Formula, Space group, System, Functional, Remark, Result
N3 Sc3 Zr1, No. 217, F interstitial (F_i), revTPSS, -, E_b of one added F atom 4.57 eV; excess volume of the cell with one added F atom over the pristine cell 0.9 Å^3; change in total magnetic moment of the cell on adding one F atom 0.00 Bohr magnetons
Ca1 Cu4 P2, No. 136, F interstitial (F_i), r²SCAN, -, E_b of one added F atom 1.69 eV; excess volume of the cell with one added F atom over the pristine cell 13.4 Å^3; change in total magnetic moment of the cell on adding one F atom 0.00 Bohr magnetons
Mg6 Zn7, No. 166, F interstitial (F_i), r²SCAN, -, E_b of one added F atom 4.40 eV; excess volume of the cell with one added F atom over the pristine cell 7.8 Å^3; change in total magnetic moment of the cell on adding one F atom 0.00 Bohr magnetons
Ta3Ru5B2, P4/mbm, interstitial F, r²SCAN, -, E_b of one added F atom -0.64 eV; excess volume of the cell with one added F atom over the pristine cell 11.2 Å^3; change in total magnetic moment of the cell on adding one F atom 0.00 Bohr magnetons
Fe5Co, Cmmm, interstitial F, r²SCAN, with a doubt in its output, E_b of one added F atom -0.22 eV
In3 Te2, No. 166, F interstitial (F_i), r2SCAN+rVV10, -, E_b of one added F atom 3.02 eV; excess volume of the cell with one added F atom over the pristine cell 19.6 Å^3; change in total magnetic moment of the cell on adding one F atom 0.00 Bohr magnetons
L13 Pt3Cu, -, F interstitial (F_i), MS2, -, E_b of one added F atom -1.10 eV; excess volume of the cell with one added F atom over the pristine cell 7.7 Å^3; change in total magnetic moment of the cell on adding one F atom 0.00 Bohr magnetons
Hf5 N4 Sc1, No. 12, F interstitial (F_i), LDA, -, E_b of one added F atom 3.31 eV; excess volume of the cell with one added F atom over the pristine cell 2.5 Å^3; change in total magnetic moment of the cell on adding one F atom 0.00 Bohr magnetons
As2 O1 Zr6, No. 12, F interstitial (F_i), GGA-PBEsol, -, E_b of one added F atom 3.43 eV; excess volume of the cell with one added F atom over the pristine cell 3.3 Å^3; change in total magnetic moment of the cell on adding one F atom 0.00 Bohr magnetons
Ti2AlN MAX phase, -, F interstitial (F_i), r²SCAN, -, E_b of one added F atom 2.68 eV; excess volume of the cell with one added F atom over the pristine cell 5.3 Å^3; change in total magnetic moment of the cell on adding one F atom 0.00 Bohr magnetons
Cu1 Ni3, No. 139, F interstitial (F_i), r²SCAN, -, E_b of one added F atom -0.96 eV; excess volume of the cell with one added F atom over the pristine cell 16.0 Å^3; change in total magnetic moment of the cell on adding one F atom 0.88 Bohr magnetons
Al3 Ga1 O6, No. 148, F interstitial (F_i), r²SCAN, with the framework broken, E_b of one added F atom -2.82 eV
Fe4 Pt1, No. 87, F interstitial (F_i), r²SCAN, with a doubt in its output, E_b of one added F atom -0.19 eV
C1 Ti1 V1, No. 122, F interstitial (F_i), r²SCAN, -, E_b of one added F atom 2.85 eV; excess volume of the cell with one added F atom over the pristine cell 4.8 Å^3; change in total magnetic moment of the cell on adding one F atom 0.00 Bohr magnetons
Hf4 N5 Sc1, No. 166, F interstitial (F_i), GGA-PBEsol, -, E_b of one added F atom 0.31 eV; excess volume of the cell with one added F atom over the pristine cell 11.2 Å^3; change in total magnetic moment of the cell on adding one F atom 0.00 Bohr magnetons
Co1 Si4, No. 139, F interstitial (F_i), r²SCAN, with a doubt in its output, E_b of one added F atom 2.06 eV